compound; symmetry; system; method; remark; net magnetic moment μ [μB/atom]; measured
Ti2CoCu; P4/mmm; on the lattice of Ti2CoAu; r²SCAN; doubtful; 0.05; -
super-tetragonal BFO; -; -; SCAN; -; 0.00; BiFeO3 (perovskite): saturation moment per atom 0.01 μB (in a saturating field, 5 K, weak ferromagnetism of canted antiferromagnet, epitaxial film, SQUID magnetometry)
Co2Ni2GeSi; P4mm; -; r²SCAN; -; 0.30; -
BaLaFe2O5; P4/mmm; -; HLE17; -; 0.98; -
Dy2CuGa; P4/mmm; -2.25% axial strain in the [001] direction; PBEsol+SOC; not the ground state; 2.29; -
CrCo2PdN; P4/mmm; +2.4% axial strain in the [001] direction; HSE03; -; 1.45; -
Sb4MnSe8; R-3m; using the Ti4MnSe8 cell parameters; GGA-PBEsol; -; 0.26; -
Ti2CrCoPt2Al2; Pmmm; +1.5% axial strain in the [100] direction; v2-sregTM; -; 0.13; -
Co3Al2Si; P4/mmm; spins antiparallel between neighbouring (110) planes; GGA-PBEsol; -; 0.00; -
SmTi2AlN; P4/mmm; at 1.5 GPa; GGA-PBEsol; -; 1.20; -
VSn2S4Se2; C2/m; -; r2SCAN+rVV10; -; 0.12; -
Co4Pt5In; P4/mmm; -; r²SCAN; -; 1.00; -